Calculated properties

formula  symmetry  system  theory  result
Y2Ni3Cu  P63/mmc  -  DFT (LDA)  D(E) averaged from about 0.4 eV below to about 0.4 eV above E_F 0.608 states/eV per atom
barium cobaltite (BaCoO3)  R-3m  neutral Co monovacancy (V(Co)) (site 2 of 2), cell size N_atoms = 30  DFT (r2SCAN)  D(E) averaged from about 0.4 eV below to about 0.4 eV above E_F 0.403 states/eV per atom; spin polarization near E_F -97.95 %; total magnetic moment per cell 9 μ_B; highest spin moment of any atom 1.463 μ_B
Hf2ZrNi2Si3  C2/m  Pd substitutional on Ni (Pd(Ni)) (site 1 of 2), substitution level 1/12  DFT (PBEsol)  D(E) averaged from about 0.4 eV below to about 0.4 eV above E_F 0.530 states/eV per atom
CuBSe2  C2/m  As substitutional on Se (As(Se)) (4-fold site), substitution level 1/16  hybrid DFT (HSE06)  D(E) averaged from about 0.4 eV below to about 0.4 eV above E_F 0.155 states/eV per atom
Ta3Nb2Au  P4/mmm  neutral Nb-on-Ta antisite (Nb(Ta)) (next to 4 Au, 4 Nb and 6 Ta), cell size N_atoms = 24  HISS  D(E) averaged from about 0.4 eV below to about 0.4 eV above E_F 0.768 states/eV per atom
orthorhombic MnNiGe  Pnma  neutral Ni vacancy, 24-atom cell  DFT (r2SCAN)  D(E) averaged from about 0.4 eV below to about 0.4 eV above E_F 0.460 states/eV per atom; spin polarization near E_F -13.57 %; total magnetic moment per cell 26.84 μ_B; highest spin moment of any atom 3.760 μ_B
Ca2TiRh4As3  P-4m2  -  OFR2  D(E) averaged from about 0.4 eV below to about 0.4 eV above E_F 0.604 states/eV per atom
Zr3AlSe  Cmcm  -  DFT (PBEsol)  D(E) averaged from about 0.4 eV below to about 0.4 eV above E_F 0.609 states/eV per atom; Voigt–Reuss–Hill shear modulus 52.77 GPa; Hill-averaged Young's modulus 137.0 GPa; Voigt-Reuss-Hill Poisson ratio ν_VRH 0.298; longitudinal sound velocity v_l (polycrystalline) 5.515 km/s; polycrystalline transverse sound velocity 2.957 km/s
Ta3B2  P4/mbm  S substitutional on B (S(B)), substitution level 1/12  vdW-DF3-opt1  D(E) averaged from about 0.4 eV below to about 0.4 eV above E_F 0.252 states/eV per atom
MnAsSe2S2  P-1  -  mBEEF  D(E) averaged from about 0.4 eV below to about 0.4 eV above E_F 0.226 states/eV per atom; spin polarization near E_F -1.25 %; highest spin moment of any atom 3.090 μ_B
Y4Au3Zn  P4/mmm  Ni substitutional on Zn (Ni(Zn)), substitution level 1/4  DFT (PBEsol)  D(E) averaged from about 0.4 eV below to about 0.4 eV above E_F 0.694 states/eV per atom
Hf5CdSi4  P4/m  middle pair  hybrid DFT (HSE06)  D(E) averaged from about 0.4 eV below to about 0.4 eV above E_F 0.317 states/eV per atom